Q: What does PBEsol give for neutral V(Zn) (4-fold site) in Sr2Au4Zn3Ga in P-4m2, tetragonal (30-site supercell)?
A: The density of states within about 0.4 eV of the Fermi level is 0.448 states/eV per atom.